With LDA on r2SCAN+rVV10 geometries, we obtain for bulk zinc blende (F-43m) GaN (remark: not checked against measurements) a relative energy (bulk P63mc wurtzite taken as zero) of 11.4 meV per cation.